K2CaP4O12 (space group I-4)
functional: DFT-r2SCAN
formation energy: -2.59 eV/atom

Rh2B (space group Pnnm)
functional: DFT-r2SCAN
calculated band gap: 0.00 eV

Mg5Ca (space group No. 191)
functional: DFT-r2SCAN
plasma frequency: 5.15 eV
rms Fermi velocity: 7.04 ×10⁵ m/s
resistivity times mean free path: 14.2 ×10⁻¹⁶ Ω m²
lowest plasma frequency: 4.97 eV
highest plasma frequency: 5.49 eV
resistivity times mean free path along best axis: 13.1 ×10⁻¹⁶ Ω m²

Al10Co2La (space group No. 63)
functional: DFT-r2SCAN
bulk modulus: 112 GPa

EuScB2O6 (space group No. 148)
functional: DFT-r2SCAN
volume: 11.3 Å³/atom

W3P (space group No. 121)
functional: DFT-r2SCAN
remark: metallic, and in good metals electrons carry most of the heat
bulk over shear modulus: 2.68
longitudinal sound speed: 5.27 km/s
transverse sound speed: 2.63 km/s
mean sound speed: 2.95 km/s
Debye temperature: 360 K
minimum lattice thermal conductivity: 0.98 W/(m K)

KGeClF2 (space group No. 11)
functional: r2SCAN shifted to the HSE06 gap
refractive index at 589 nm (perpendicular to the ab plane): 1.58
refractive index at 589 nm (along b): 1.66
refractive index at 589 nm (along a): 1.88

AlIrSc (space group No. 62)
functional: DFT-r2SCAN
elastic constant (C11): 190 GPa
elastic constant (C12): 115 GPa
elastic constant (C13): 102 GPa
elastic constant (C22): 195 GPa
elastic constant (C23): 142 GPa
elastic constant (C33): 215 GPa

Ga3IrSc4 (space group No. 25)
functional: DFT-r2SCAN
resistivity times mean free path along worst axis: 69.3 ×10⁻¹⁶ Ω m²

CrSc2Tl3Se6 (space group No. 12)
functional: r2SCAN+rVV10
calculated least direct gap: 0.51 eV
calculated band gap with spin-orbit coupling: 0.20 eV

AuPdLaGe2 (space group No. 129)
functional: DFT-r2SCAN
electrons per atom (filled shells, Au 5d): 9.6
band centre from the Fermi level (filled shells, Au 5d): -4.99 eV
electrons per atom (filled shells, Ge 4s): 1.5
band centre from the Fermi level (filled shells, Ge 4s): -8.77 eV
electrons per atom (filled shells, Ge 4p): 2.9
band centre from the Fermi level (filled shells, Ge 4p): -3.19 eV

Ni3Zr2Sc (space group No. 123)
functional: DFT-r2SCAN
states at the Fermi level per eV per atom of its element (Sc 3d): 0.71
states at the Fermi level per eV per atom of its element (Zr 4d): 1.13
states at the Fermi level per eV per atom of its element (Ni 3d): 0.59